First-principles data

hybrid DFT (HSE06) gives Cu2Ta4O11 (C2/c) (remark: without LO-TO splitting) a highest-frequency Γ mode without LO–TO splitting of 919 cm^-1.